With PBEsol on HSE06 geometries, we obtain for a V_O center in low quartz (SiO₂) (charge -1, spin 1/2, about C1 symmetry, nucleus: Si with 3 O at 1.66 to 1.70 Å and 1 Si at 2.43 Å, 2.43 Å from the atom with the most spin) (remark: a lower, rearranged state exists) a spin density integrated over the atom's Voronoi cell of 0.280 electrons.
Calculations on V_O in amorphous In-Ga-Zn-O (In:Ga:Zn = 1:3:2 at. ratio) (168-atom model no. 5, EF = E_CBM, chemical potential from ½O₂) with HSE (remark: a learned potential made the glass; not checked against measurements) yield an E_form (q = +2, most stable site) of 2.90 eV and an E_form (q = 0, most stable site) of 2.55 eV.